At the TASK level, NaScSe$_{2}$ (P3m1) (same cell size and shape as CuScSe$_{2}$) shows a calculated lowest direct bandgap of 2.901 eV.